- Sc2Co3Cu4 (Fmmm): DFT (r2SCAN) unit cell dimension a 4.648 Å, b lattice parameter 8.238 Å, c-axis lattice parameter 12.51 Å, mass per unit volume 7.224 g/cc, average nearest-neighbor distance ⟨d_NN⟩ 2.454 Å, average distance between Cu and its 13 nearest neighbours 2.725 Å